Compound  Space group  Case  Functional  Remark  Substitution energy [eV]
Y6AuAg5  P2/m  La substituting for Y (14-fold site), 1 in 12  MACE-MPA-0 (machine-learned potential)  -  0.2
CuInSiTe4  I-4, #82  Zn_Cu, 1 in every 5 substituted  DFT (PBEsol)  doubtful  0.2
Nb6SnSe8  P-3  Br substituting for Se (6-fold site), 1 in 16  DFT (PBEsol)  -  1.2
Al2BP2As  I-4m2, #119  Ge_P, 1 in every 18 substituted  PET-OMAD-S (machine-learned potential)  -  1.4
tetragonal Pt3Al  P4/mbm, #127  Nb_Pt (site 3 of 3), 1 in every 24 substituted  OFR2  doubtful: it includes the strain energy of another functional's geometry  -0.8
Pt5NiAs  Pmmm, #47  Pb_As, 1 in every 4 substituted  hybrid DFT (HSE06)  doubtful: it includes the strain energy of another functional's geometry  1.0
Pd13B2  P-1, #2  C_B, 1 in every 4 substituted  DFT (r2SCAN)  -  1.6
Si3Ge2Sn  Cm, #8  Bi_Sn (next to 4 Ge), 1 in every 6 substituted  PET-OMAD-S (machine-learned potential)  -  0.8
YInSe3  R3m, #160  S_Se (next to 1 In), 1 in every 21 substituted  HSE06+D3(BJ)  doubtful: it includes the strain energy of another functional's geometry  -0.4
RbNaMg2Bi2  P4mm, #99  Li_Mg, 1 in every 8 substituted  TPSS  doubtful: it includes the strain energy of another functional's geometry  0.1
Ti2As  P31m, #157  Hf_Ti (11-fold site), 1 in every 18 substituted  PET-MAD-S 1.6 (machine-learned potential)  -  0.0
Ca2Ag5Zn2  P4/mmm, #123  Au_Zn, 1 in every 8 substituted  r²SCAN+SOC  doubtful: it includes the strain energy of another functional's geometry  -0.6
Cr4VTe8  P-3m1, #164  As_Te (4-fold site), 1 in every 16 substituted  DFT (PBEsol)  -  0.3
Ta3ReS6Se2  Cm, #8  Sb_Se, 1 in every 4 substituted  vdW-DF-cx  doubtful: it includes the strain energy of another functional's geometry  1.8
CaMg2Pd9  P4/mmm, #123  Au_Pd (site 3 of 4), 1 in every 18 substituted  DFT (PBEsol)  -  -0.2
TaCuZn2  P4mm  Hg substituting for Zn (next to 4 Ta and 8 Zn), 1 in 16  hybrid DFT (HSE06)  -  0.5
CoAl2  P4/mmm, #123  Si_Al, 1 in every 16 substituted  SevenNet-0 (machine-learned potential)  -  0.0
AuCu2InSn4  P-3m1  Ni substituting for Cu, 1 in 8  DFT (PBEsol)  -  -0.5
Sr9Sn3O2  P-3m1, #164  Bi_Sn (site 2 of 2), 1 in every 6 substituted  DFT (r2SCAN)  -  -0.1
SrAl4O7  C2/c, #15  Se_Al (site 1 of 2), 1 in every 8 substituted  BEEF-vdW  doubtful: it includes the strain energy of another functional's geometry  8.9
GaN  -  Re_Ga, 1 in every 18 substituted  hybrid DFT (HSE06)  doubtful: it includes the strain energy of another functional's geometry  5.2
Fe6GaAl  P4/mmm, #123  Ge_Al, 1 in every 4 substituted  r²SCAN+rVV10  -  0.3
ζ′-Au5Sn  -  Y_Au (next to 10 Au and 2 Sn), 1 in every 20 substituted  hybrid DFT (HSE06)  doubtful: it includes the strain energy of another functional's geometry  -2.1
Mg3Ga2Si3N8  P-4, #81  Al_Ga (site 1 of 2), 1 in every 4 substituted  N12  doubtful: it includes the strain energy of another functional's geometry  -1.6